| Compound | System | Method | Remark | Result |
|---|---|---|---|---|
| vacuum-separated Hf0.5Zr0.5O2 (110) slab containing 6 cation planes and constructed from the tetragonal structure (space group P42/nmc) | indexed on a 3.6 × 3.6 × 5.2 Å cell, Hf and Zr in alternate planes, at +1.5% biaxial strain, bare, held to its symmetry | r2SCAN+rVV10 | not checked against measurements; keeps its phase only while its symmetry is held; the k-mesh can miss a band edge | ionisation energy I (mean of top and bottom faces) 7.23 eV; electron affinity averaged over both surfaces 3.59 eV; calculated band-gap energy (counting any surface states) 3.63 eV |
| substrate-free ZrO2 film with a thickness of 8 cation layers, cut parallel to the (011) plane of the polar Pca21 crystal | polar along c, added Cl⁻/H⁺ ion pairs at 1 per 38 Å² cell, anion on the positive face and cation on the negative | one-shot HSE06 on r2SCAN+rVV10 orbitals and geometries | not checked against measurements; sensitive to the arrangement of H; the k-mesh can miss a band edge | ionization potential (IP) on the positive-polarization side 9.10 eV; ionization potential of the negatively polarized surface 6.48 eV; Eea (positively polarised face) 4.14 eV; electron affinity E_vac − EC on the side with negative bound polarization charge 1.52 eV; calculated band-gap energy (counting any surface states) 4.96 eV |